YGaGe in P3m1, neutral Ge vacancy, 24-atom cell, from the pure elements by DFT (r2SCAN) → formation energy 0.8 eV
Zr2Sn3S3Se7 in Cm, no. 8, neutral interstitial F (F_i), 30-atom cell, from the pure elements by PET-MAD-S 1.6+D3(BJ) (machine-learned potential) → formation energy -2.5 eV
Sc6Ag5Cu in Immm, no. 71, neutral vacant Ag site (Va_Ag) (next to 6 Ag and 8 Sc), 24-atom cell, from the pure elements by DFT (r2SCAN) → formation energy 1.4 eV
BaAuZn2Ga in I4mm, no. 107, neutral interstitial Ga (Ga_i), 25-atom cell, from the pure elements by DFT (r2SCAN) → formation energy 1.0 eV
In6P2As3Sb in P2/m, no. 10, neutral vacant As site (Va_As) (site 1 of 2), 24-atom cell, from the pure elements by hybrid DFT (HSE06) (remark: doubtful: it includes the strain energy of another functional's geometry) → formation energy 0.5 eV
ZnGa5O8 in I-4m2, neutral Ga vacancy (6-fold site), 28-atom cell, from the pure elements by hybrid DFT (HSE06) (remark: doubtful: it includes the strain energy of another functional's geometry) → formation energy 2.1 eV
Ca2NiSn2 in C2/m, no. 12, neutral Ni on the Sn site (Ni_Sn) (9-fold site), 30-atom cell, from the pure elements by optB86b-vdW (remark: doubtful: it includes the strain energy of another functional's geometry) → formation energy 1.7 eV
Ba2Pd4SnSb3 in P-4m2, no. 115, neutral vacant Sb site (Va_Sb) (5-fold site), 30-atom cell, from the pure elements by DFT (PBEsol) → formation energy 2.5 eV
Ag12Zn3Ga in P4/mmm, no. 123, neutral interstitial C (C_i), 32-atom cell, from the pure elements by hybrid DFT (HSE06) (remark: doubtful: it includes the strain energy of another functional's geometry) → formation energy 3.6 eV
ZrSn4S2Se8 in P1, no. 1, neutral vacant Se site (Va_Se) (site 2 of 8), 30-atom cell, from the pure elements by DFT (LDA) (remark: doubtful: it includes the strain energy of another functional's geometry) → formation energy 0.9 eV
NaPSe3 in P-1, no. 2, neutral vacant Na site (Va_Na), 30-atom cell, from the pure elements by SG4 → formation energy 2.8 eV
SrAu10Zn2 in P-1, no. 2, neutral Zn on the Au site (Zn_Au) (14-fold site), 26-atom cell, from the pure elements by DFT (PBEsol) → formation energy -0.1 eV
NiCu7 in P2/m, no. 10, neutral vacant Cu site (Va_Cu) (site 2 of 5), 32-atom cell, Ni-rich by DFT (PBEsol) → formation energy 1.3 eV
LaFeAl11 in P-1, no. 2, neutral vacant Al site (Va_Al) (next to 10 Al), 26-atom cell, from the pure elements by DFT (r2SCAN) → formation energy 0.2 eV
MoPd12 in Im-3, neutral Mo-on-Pd antisite, 26-atom cell, Pd-rich by hybrid DFT (HSE06) (remark: doubtful: it includes the strain energy of another functional's geometry) → formation energy 0.6 eV
Pb2CdSe2Te in P-3m1, no. 164, neutral Cd on the Pb site (Cd_Pb), 24-atom cell, from the pure elements by PET-OMat-S (machine-learned potential) → formation energy 0.3 eV
Cd6SSe2Te3 in C222, neutral Cd vacancy (next to 2 Se and 2 Te), 24-atom cell, from the pure elements by SevenNet-0 (machine-learned potential) → formation energy 1.9 eV
Hf4TiCN4 in I4/m, neutral N vacancy, 30-atom cell, from the pure elements by r²SCAN+SOC (remark: doubtful: it includes the strain energy of another functional's geometry) → formation energy 3.5 eV
Ti3Ni2Si3 in Cmcm, no. 63, neutral vacant Ti site (Va_Ti) (15-fold site), 48-atom cell, from the pure elements by DFT (PBEsol) → formation energy 3.7 eV
Ga2PAs in P21/m, no. 11, neutral vacant P site (Va_P), 32-atom cell, from the pure elements by hybrid DFT (HSE06) (remark: doubtful: it includes the strain energy of another functional's geometry) → formation energy 2.5 eV
Y2PdGa7 in P4mm, neutral Y vacancy (next to 16 Ga), 30-atom cell, from the pure elements by DFT (r2SCAN) → formation energy 2.7 eV
HfAlC2 in P4/mmm, no. 123, neutral Al on the Hf site (Al_Hf), 32-atom cell, from the pure elements by DFT (r2SCAN) → formation energy 2.7 eV
Sn5Ge2Si9 in P1, no. 1, neutral Si on the Ge site (Si_Ge) (next to 1 Ge, 1 Si and 2 Sn), 32-atom cell, from the pure elements by hybrid DFT (HSE06) (remark: doubtful: it includes the strain energy of another functional's geometry) → formation energy 0.1 eV
MgSc2RuC in P4/mmm, no. 123, neutral vacant Mg site (Va_Mg), 30-atom cell, from the pure elements by GAM (remark: doubtful: it includes the strain energy of another functional's geometry) → formation energy 2.1 eV
Zn4S2SeTe in Pmm2, no. 25, neutral vacant S site (Va_S), 32-atom cell, from the pure elements by DFT (r2SCAN) → formation energy 4.0 eV
Mg9In2Al in P4/mmm, no. 123, neutral interstitial N (N_i), 48-atom cell, from the pure elements by hybrid DFT (HSE06) (remark: doubtful: it includes the strain energy of another functional's geometry) → formation energy -0.5 eV
PtPd4Cu4 in I4/mmm, neutral Cu vacancy, 27-atom cell, from the pure elements by PET-OMat-S (machine-learned potential) → formation energy 1.4 eV
Y2MnPt3Si4 in P-4m2, neutral Si-on-Pt antisite (4-fold site), 30-atom cell, from the pure elements by mBEEF (remark: doubtful: it includes the strain energy of another functional's geometry) → formation energy 0.4 eV
Hf2RuAl3 in R-3m, neutral Al-on-Ru antisite, 24-atom cell, from the pure elements by DFT (r2SCAN) → formation energy 0.7 eV
Mn5Co6Ge in Immm, no. 71, neutral vacant Mn site (Va_Mn) (site 1 of 3), 24-atom cell, from the pure elements by DFT (PBEsol) → formation energy 2.3 eV
YRhAl4Ge2 in R-3m, neutral Ge vacancy, 32-atom cell, from the pure elements by hybrid DFT (HSE06) (remark: doubtful: it includes the strain energy of another functional's geometry) → formation energy 2.3 eV
W2Mo3S5Se5 in Cm, no. 8, neutral Se on the Mo site (Se_Mo) (next to 1 S and 5 Se), 30-atom cell, from the pure elements by r²SCAN+rVV10 → formation energy 5.7 eV